| Compound | Symmetry | System | Method | Result |
|---|---|---|---|---|
| monoclinic Mn2PtSe6 | C2/m, No. 12 | at a temperature of 300 K | r²SCAN+rVV10 | median group velocity vg of the heat carriers in the most thermally resistive direction 1.1 km/s; median τ of heat-carrying phonons along the direction of lowest κ 72 ps |
| rhombohedral YInSeS | R3m, No. 160 | at a temperature of 300 K | r²SCAN+rVV10 | median group velocity vg of the heat carriers in the most thermally resistive direction 1.1 km/s; median τ of heat-carrying phonons along the direction of lowest κ 6.7 ps |
| tetragonal Au2Se | P4/nmm, No. 129 | at a temperature of 300 K | r²SCAN+rVV10 | median speed of heat-carrying phonons along the highest-κ direction 1.0 km/s; median lifetime of heat-carrying phonons along the direction of highest thermal conductivity 6.2 ps |
| monoclinic CrSbS4 | C2/m, No. 12 | at a temperature of 300 K | r²SCAN+rVV10 | median speed of heat-carrying phonons along the highest-κ direction 3.0 km/s; median lifetime of heat-carrying phonons along the direction of highest thermal conductivity 19 ps |
| trigonal SrMnIrO6 | P312, No. 149 | at a temperature of 300 K | r²SCAN+U | median group velocity vg of the heat carriers in the most thermally resistive direction 1.6 km/s; median τ of heat-carrying phonons along the direction of lowest κ 13 ps |
| trigonal MnCr2O8 | P-3, No. 147 | at a temperature of 300 K | r²SCAN+U+rVV10 | median speed of heat-carrying phonons along the highest-κ direction 2.5 km/s; median lifetime of heat-carrying phonons along the direction of highest thermal conductivity 8.0 ps |
| monoclinic Ba2Bi2O2Se3 | C2/m, No. 12 | at a temperature of 300 K | r²SCAN+rVV10 | median group velocity vg of the heat carriers in the most thermally resistive direction 1.0 km/s; median τ of heat-carrying phonons along the direction of lowest κ 12 ps |
| GdBi2O4Cl | P4/mmm | at 600 K | r²SCAN | median group velocity vg of the heat carriers in the most thermally resistive direction 0.91 km/s; median τ of heat-carrying phonons along the direction of lowest κ 11 ps |
| monoclinic FeNbS5 | P21/m, No. 11 | at a temperature of 300 K | r²SCAN+rVV10 | median speed of heat-carrying phonons along the highest-κ direction 2.1 km/s; median lifetime of heat-carrying phonons along the direction of highest thermal conductivity 8.6 ps |
| tetragonal AgPb4O4Cl | P4/n, No. 85 | at a temperature of 300 K | r²SCAN+rVV10 | median speed of heat-carrying phonons along the highest-κ direction 1.0 km/s; median lifetime of heat-carrying phonons along the direction of highest thermal conductivity 19 ps |
| hexagonal rubidium cobalt trichloride | P63/mmc, No. 194 | at a temperature of 300 K | r²SCAN+U+rVV10 | median speed of heat-carrying phonons along the highest-κ direction 2.7 km/s; median lifetime of heat-carrying phonons along the direction of highest thermal conductivity 2.0 ps |
| tetragonal Rb2ZnGeSe4 | I-42m, No. 121 | at a temperature of 600 K | r²SCAN+rVV10 | median group velocity vg of the heat carriers in the most thermally resistive direction 1.2 km/s; median τ of heat-carrying phonons along the direction of lowest κ 4.2 ps |
| monoclinic CsPaOS2 | P21/m, No. 11 | at a temperature of 300 K | r²SCAN+rVV10 | median speed of heat-carrying phonons along the highest-κ direction 1.4 km/s; median lifetime of heat-carrying phonons along the direction of highest thermal conductivity 5.9 ps |
| ScSbSe3 | R3m | at 300 K | r²SCAN+rVV10 | median speed of heat-carrying phonons along the highest-κ direction 1.6 km/s; median lifetime of heat-carrying phonons along the direction of highest thermal conductivity 12 ps |
| GeAsS | Pnna | at 300 K | r²SCAN+rVV10 | median speed of heat-carrying phonons along the highest-κ direction 2.0 km/s; median lifetime of heat-carrying phonons along the direction of highest thermal conductivity 31 ps |
| sillimanite (Al2SiO5) | Pnma, No. 62 | at a temperature of 600 K | r²SCAN | median group velocity vg of the heat carriers in the most thermally resistive direction 3.0 km/s; median τ of heat-carrying phonons along the direction of lowest κ 5.2 ps |